Calculated properties

Task: estimate the DFT (r2SCAN) result for Hf2V4H11 (R3).
Answer: density 7.92 g/cm³, energy above competing phases 83 meV/atom, cohesive energy 3.64 eV/atom and states at Fermi level 0.36 per eV per atom

Q: What does r2SCAN+U give for szmikite (MnSO4·H2O)?
A: The bulk modulus is 47 GPa.

Task: estimate the optB86b-vdW result for AcCl2F (P6_3/mmc).
Answer: volume 25.0 Å³ per atom

Task: estimate the DFT (r2SCAN) result for Re2O5(OH) (Amm2).
Answer: volume 11.9 Å³ per atom